amorphous In-Zn mixed oxide with a molar In-to-Zn ratio of 1:2, Zn atom (bonded to 4 O; 3.41 Å from the defect) at interstitial H (charge -1; as H on metal; nearest metals Zn at 1.7 Å, In at 2.0 Å, Zn at 2.7 Å, In at 2.8 Å and Zn at 2.9 Å)
functional: HSE06 on r2SCAN geometries
remark: such values missed their lab check; a learned potential made the glass; usually not the lowest form at this charge; includes a lasting rearrangement of the glass
⁶⁷Zn NMR quadrupolar coupling parameter C_Q: -24.1 MHz

amorphous Ga-Zn mixed oxide with a molar Ga-to-Zn ratio of 1:2, Zn atom (bonded to 4 O; 2.57 Å from the defect) at interstitial H (charge -1; as a hydroxyl; nearest metals Zn at 2.3 Å, Zn at 2.4 Å, Zn at 2.6 Å, Zn at 2.7 Å and Ga at 3.0 Å)
functional: HSE06 on r2SCAN geometries
remark: such values missed their lab check; a learned potential made the glass; metals trap two of the electrons, and in HSE06 such forms are almost never as stable as charge +1; includes a lasting rearrangement of the glass; the sign means little, as η is near 1
⁶⁷Zn NMR quadrupolar coupling parameter C_Q: -31.5 MHz

amorphous In-Zn mixed oxide with a molar In-to-Zn ratio of 1:5, Zn atom (bonded to 4 O at 1.90 to 2.07 Å), defect-free, melt-quenched sample 5
functional: DFT (r2SCAN)
remark: such values missed their lab check; a learned potential made the glass
⁶⁷Zn NMR quadrupolar coupling parameter C_Q: 24.8 MHz
η_Q: 0.12

amorphous Ga-Zn mixed oxide with a molar Ga-to-Zn ratio of 1:5, Zn atom (bonded to 4 O; 2.76 Å from the defect) at an O vacancy holding one H (charge -1; as H on metal; the missing O was bonded to 1 Ga and 3 Zn; nearest metals Ga at 1.7 Å, Zn at 1.8 Å, Zn at 2.3 Å, Zn at 2.6 Å and Zn at 3.1 Å)
functional: LAK on r2SCAN geometries
remark: such values missed their lab check; a learned potential made the glass; it may ionize in a larger cell; metals trap two of the electrons, and in HSE06 such forms are almost never as stable as charge +1
⁶⁷Zn NMR quadrupolar coupling parameter C_Q: 17.2 MHz

amorphous InGaZnO_x (In/Ga/Zn molar ratio 2/1/3), Zn atom (bonded to 4 O; 3.58 Å from the defect) at an O vacancy holding one H (charge +1; as H on metal; the missing O was bonded to 2 In and 2 Zn; nearest metals Zn at 1.8 Å, In at 2.0 Å, In at 2.5 Å, Zn at 2.7 Å and In at 3.5 Å)
functional: LAK on r2SCAN geometries
remark: such values missed their lab check; a learned potential made the glass
⁶⁷Zn NMR quadrupolar coupling parameter C_Q: 21.4 MHz

amorphous Ga-Zn oxide (Ga:Zn = 1:1), Zn atom (bonded to 4 O; 2.53 Å from the defect) (the higher in coupling of 2 such) at an O vacancy holding two H (charge +2; as one H on metal and a hydroxyl; the missing O was bonded to 1 Ga and 2 Zn; nearest metals Ga at 1.7 Å, Zn at 2.1 Å, Zn at 2.1 Å, Zn at 2.9 Å and Zn at 3.8 Å)
functional: HSE06 on r2SCAN geometries
remark: such values missed their lab check; a learned potential made the glass
⁶⁷Zn NMR quadrupolar coupling parameter C_Q: -21.9 MHz

amorphous In-Zn oxide (In:Zn = 2:1), Zn atom (bonded to 4 O; 3.75 Å from the defect) at an O vacancy (charge 0; the missing O was bonded to 3 In; nearest metals In at 1.3 Å, In at 1.7 Å, In at 3.4 Å, Zn at 3.5 Å and In at 3.5 Å)
functional: HSE06 on r2SCAN geometries
remark: such values missed their lab check; a learned potential made the glass; the structure isn't a minimum in HSE06; it may ionize in a larger cell; includes a lasting rearrangement of the glass
⁶⁷Zn NMR quadrupolar coupling parameter C_Q: 23.0 MHz

amorphous InGaZnO_x (In/Ga/Zn molar ratio 1/3/6), Zn atom (bonded to 4 O; 2.49 Å from the defect) at interstitial H (charge -1; as a hydroxyl; nearest metals Zn at 2.5 Å, Zn at 2.6 Å, In at 2.7 Å, In at 2.8 Å and In at 3.1 Å)
functional: DFT (r2SCAN)
remark: such values missed their lab check; a learned potential made the glass; metals trap two of the electrons, and in HSE06 such forms are almost never as stable as charge +1
⁶⁷Zn NMR quadrupolar coupling parameter C_Q: 28.4 MHz
η_Q: 0.31